Calculated properties

Formula, Space group, Case, observed, Functional, Remark, Result
Sr₄YSc₇O₁₆, Pm, -, -, r2SCAN, -, mean electronic relative permittivity 4.145; long-wavelength refractive index (mean over directions) 2.036
Sc₂PbS₄, R3̄m, -, -, HSE06+D3(BJ), -, formation energy -0.9 eV per atom
Hf₃TaN₄, Pmm2, +1.5% uniaxial strain along [100], -, MACE-MPA-0 (machine-learned potential), -, volume 11 Å³ per atom
Cs₂NaP, P6₃/mmc, -, -, r2SCAN, -, formation energy -0.4 eV per atom
alpha-cristobalite SiO2, P41212, +0.5% biaxial strain in the (001) plane, "unstrained SiO2 (cristobalite, tetragonal, P41212): density 2.3 g/cm³; unstrained SiO2 (low-cristobalite, P41212): a = 4.979, c = 6.95 Å", HSE06, -, lattice constant a 5.102 Å; lattice constant c 7.099 Å; density 2.160 g/cm³; mean distance to the nearest neighbour 1.609 Å; shortest distance from O to its first shell of neighbours 1.609 Å; longest distance from O to its first shell of neighbours 1.609 Å
Mn₆N, P3̄1m, -0.8% biaxial strain in the (0001) plane, -, SevenNet-l3i5 (machine-learned potential), without LO-TO splitting, highest zone-center phonon 761 cm⁻¹
NaLa2InTe4, P2/m, -, -, PBEsol, -, shear modulus (Hill average) 16.35 GPa; Young's modulus (Hill average) 41.48 GPa; Poisson's ratio (Hill average) 0.268; longitudinal speed of sound in a polycrystal 3.050 km/s; transverse speed of sound in a polycrystal 1.717 km/s
Ti₆IrBi, Pm3̄, +0.5% biaxial strain in the (001) plane, -, HSE06, -, lowest optical phonon at the zone centre (negative if imaginary) 95.88 cm⁻¹